Calculated properties

GeNiSi2Ti2 in #5 by optB88-vdW (remark: doubtful: it includes the strain energy of another functional's geometry) => energy of mixing from Ti2GeSi3 and Ti2GeNi3 in the C2 structure 124.2 meV/atom